We ran GW (G₀W₀@PBE) on trigonal CdHgZnS3 (#156) ((0001) plane strained biaxially by -2.4%) and found that its calculated band gap is 0.99 eV.